Computed values

crystal	system	method	remark	e²qQ/h (⁹¹Zr) [MHz]	Voronoi spin population of the atom [electrons]
baddeleyite (ZrO2)	lanthanum–niobium defect pair (LaZr–NbZr), charge +1, spin 1/2, about C1 symmetry, nucleus: Zr with 7 O at 2.03 to 2.26 Å, 2.26 Å from the atom with the most spin	r²SCAN on HSE06 geometries	a lower, rearranged state exists	-25.8	-0.004